Task: estimate the PBEsol result for a neutral missing Ir atom in Ir2Al3 (P-3m1) (45-atom cell, Al-rich).
Answer: defect formation energy -0.30 eV

Task: estimate the PET-OMat-S (machine-learned potential) result for a neutral missing Zr atom (13-fold site) in Zr6RhAs2 (P31m) (27-atom cell, from the pure elements).
Answer: defect formation energy 2.64 eV

Q: What does r2SCAN give for Mg3Ag4Al (I4/mmm)?
A: The cell parameter a is 4.621 Å and the c lattice constant is 13.05 Å.

Q: What does PET-OMat-S (machine-learned potential) give for Ti6WIr5 (Cmmm)?
A: The volume per atom is 15.2 Å³ per atom.

Q: What does BEEF-vdW give for Sc3RuRh2Ga3 (P-62m) (remark: doubtful: it includes the strain energy of another functional's geometry)?
A: The formation energy is -0.75 eV per atom.

Q: What does r2SCAN give for the (100) surface plane of UAsS (P4/nmm) (3.8 Å film)?
A: The DOS within ~0.2 eV of EF is 0.703 states/eV per atom, the spin polarization around the Fermi energy is 8.97 % and the largest local spin magnetic moment μ_spin is 1.706 Bohr magnetons.

Task: estimate the r2SCAN result for Au6Ag2Zn3 (C2/m).
Answer: theoretical E_gap 0.00 eV

Task: estimate the r2SCAN+D3(BJ) result for BiTeSe4 (P-1).
Answer: DOS within ~0.4 eV of EF 0.458 states/eV per atom

Task: estimate the r2SCAN result for a neutral missing Zr atom in ZrIrCuAl (F-43m) (32-atom cell, from the pure elements).
Answer: defect formation energy 1.04 eV

Task: estimate the HSE06 result for Sb incorporated on the Ge sublattice (site 9 of 11) in SnGe11 (P1) (1 in 33).
Answer: DOS within ~0.4 eV of EF 0.172 states/eV per atom

Q: What does HSE06 give for ScHfPt6 (P4/mmm)?
A: The DOS within ~0.4 eV of EF is 0.363 states/eV per atom.

Task: estimate the r2SCAN result for Y3LuW4N12 (C2) (remark: doubtful).
Answer: effective mass of electrons 1.04 m_e

Q: What does WC give for the (11-20) surface of InBi (P63mc) (7.1 Å film) (remark: doubtful: it includes the strain energy of another functional's geometry)?
A: The surface energy γ is 0.31 J m⁻².

Q: What does r2SCAN+rVV10 give for the (11-20) surface plane of CoNiSn4 (R-3m) (6.5 Å film)?
A: The vacuum work function is 4.55 eV.

Q: What does PBEsol give for Nb6InGa (Pm-3)?
A: The volume per atom is 17.4 Å³ per atom.

Task: estimate the EV93 result for the (100) surface plane of NbW4Mo (Cmm2) (9.5 Å film).
Answer: theoretical E_gap 0.00 eV

Q: What does r2SCAN give for the (100) surface plane of TaCo3 (I4/mmm) (7.2 Å film)?
A: The net spin moment is 0.99 μB/atom.

Task: estimate the HSE06 result for the (110) surface of GaAsO4 (C2221) (10.0 Å film).
Answer: surface energy γ 0.76 J m⁻²

Task: estimate the PET-MAD-S 1.6+D3(BJ) (machine-learned potential) result for CaIn2S4 (I422).
Answer: formation energy -1.24 eV per atom

Q: What does r2SCAN+SOC give for neutral interstitial In in BaAu2In (R-3m) (32-atom cell)?
A: The DOS within ~0.4 eV of EF is 0.522 states/eV per atom.

Task: estimate the N12-SX result for a thin (001)-oriented layer of Tl2ZrBr6 (about 12 Å thick (on the ordered crystal's own axes), with I for the outermost Br).
Answer: electron affinity χ 3.36 eV

Task: estimate the LDA result for a neutral missing In atom (11-fold site) in CuIn2 (I4_1/acd) (24-atom cell).
Answer: DOS within ~0.4 eV of EF 0.341 states/eV per atom

Task: estimate the HSE06 result for the (001) surface plane of InNbO4 (P2/c) (10.3 Å film).
Answer: theoretical min. direct gap 4.252 eV

Task: estimate the r2SCAN result for the (110) surface plane of ScAg8 (I4/mmm) (12.2 Å film).
Answer: mean nearest-neighbor separation 2.889 Å, slab thickness d between the centres of the outermost atoms 10.35 Å and minimum interatomic distance 2.855 Å

Q: What does PBEsol give for a neutral missing Ag atom in ScAgSe2 (P-42_1m) (32-atom cell, from the pure elements)?
A: The defect formation energy is 0.59 eV.

Task: estimate the r2SCAN result for a neutral missing Cl atom in Sb3O4Cl (P2/c) (32-atom cell) (remark: doubtful: the result may have an error that comes from the set-up or the analysis).
Answer: largest local spin magnetic moment μ_spin 0.046 Bohr magnetons

Task: estimate the PBEsol result for PbBrI (P-62m).
Answer: effective mass of electrons 0.25 m_e

Task: estimate the PBEsol result for the (11-20) surface plane of BaSrBiAt (R3m) (7.5 Å film).
Answer: theoretical E_gap 0.36 eV

Q: What does r2SCAN give for a neutral B interstitial defect in Au5Ag (Amm2) (36-atom cell, Ag-rich) (remark: doubtful)?
A: The defect formation energy is 1.40 eV.

Q: What does r2SCAN+D3(BJ) give for the (010) surface of Cu2ZnSiS3Se (Cm) (14.8 Å film)?
A: The ionization potential is 5.64 eV.

Q: What does HSE06 give for N incorporated on the O sublattice (3-fold site) in beta-CoSO4 (1 in 32) (remark: not the ground state; doubtful: it includes the strain energy of another functional's geometry)?
A: The substitutional energy is 4.40 eV.

Task: estimate the optPBE-vdW result for Sb incorporated on the As sublattice in La5In2As (I4/mcm) (1 in 4) (remark: doubtful: it includes the strain energy of another functional's geometry).
Answer: substitutional energy 0.01 eV